[GGA-PBEsol] SrZn2F6 (space group P-31m), neutral F vacancy, 27-atom cell, from the pure elements: energy of formation = 5.47 eV